- Ag3Cd2AsO6 in C2/m: DFT (r2SCAN) calculated minimum direct band gap 0.482 eV
- In2Al2BP5 in Cm: B3LYP calculated minimum direct band gap 2.038 eV
- TlAlPAs in Cm: hybrid DFT (HSE06) calculated minimum direct band gap 0.895 eV
- AgBa2Fe2N3 in Cc: DFT (r2SCAN) calculated minimum direct band gap 0.766 eV
- Hg4P6N12O in I-43m: PBEsol+U calculated minimum direct band gap 1.047 eV
- Sr3PbSn2O9 in P-3m1, in the unit cell of Ba3PbSn2O9: M06-SX calculated minimum direct band gap 2.287 eV
- K4HgP2 in R-3m: DFT (PBEsol) calculated minimum direct band gap 1.068 eV
- Rh4Sb4SeS3 in R3: hybrid DFT (HSE06) calculated minimum direct band gap 1.771 eV, orientationally averaged effective hole mass (harmonic average) 0.341 m_e
- CsRbPb2Br6 in P4/mmm, [110]–[001] shear strain: +3.6%: DD-RSH-CAM (remark: doubtful: the k-points may have missed a band edge, or a crossing of bands) calculated minimum direct band gap 2.896 eV
- C5H10N2O6 in P21, pressurized to 4 GPa: HSE06+D3(BJ) (remark: doubtful: the cell isn't fully relaxed) calculated minimum direct band gap 6.551 eV
- Sn4GeSSe9 in Cm: HSE06+D3(BJ) calculated minimum direct band gap 1.161 eV
- hafnium dioxide in Pbcn, -0.75% uniaxial strain parallel to [001]: DD-RSH-CAM calculated minimum direct band gap 7.577 eV; vs experimental value: unstrained HfO2 (phase not stated): smallest direct gap = 5.9 eV
- SrMgYTaO6 in F-43m, in the unit cell of BaMgYTaO6: DFT (PBEsol) calculated minimum direct band gap 3.091 eV
- chlorine in Cmce, +0.75% uniaxial strain parallel to [100]: DSH calculated minimum direct band gap 6.565 eV
- C10H18Br2N4S2Sn in P-1, pressurized to 6 GPa: SCAN0 calculated minimum direct band gap 5.429 eV
- Rb4ZnCdPbSn in Cm: r2SCANh calculated minimum direct band gap 1.021 eV
- C4H3N3 in Pc, +1.5% uniaxial strain parallel to [001]: DD-r2SCANH calculated minimum direct band gap 7.522 eV
- HfSn2PtS8 in P2/m, in the unit cell of HfSn2PtSe8: SCAN calculated minimum direct band gap 1.049 eV
- 6H-silicon carbide in P63mc: hybrid DFT (HSE06) calculated minimum direct band gap 4.159 eV, orientationally averaged effective hole mass (harmonic average) 0.585 m_e, median optical transition energy 8.901 eV; vs experimental value: hole mass = 1 m_e (6H, single overall value); SiC (3C, F-43m): smallest direct gap = 6.0 eV (298 K)
- SnCdSeTe in P63mc, in the unit cell of SnZnSeTe: r2SCANh calculated minimum direct band gap 1.332 eV
- GaAlNP in Pmn21: CAM-B3LYP calculated minimum direct band gap 3.308 eV, median optical transition energy 9.155 eV
- Cu2TiTe3 in P21/m: HSE06+D3(BJ) calculated minimum direct band gap 0.275 eV
- C12H12S4 in P21/c: r2SCAN+D3(BJ) calculated minimum direct band gap 1.596 eV
- Bi4SeSTe4 in Pm: sX-LDA calculated minimum direct band gap 0.830 eV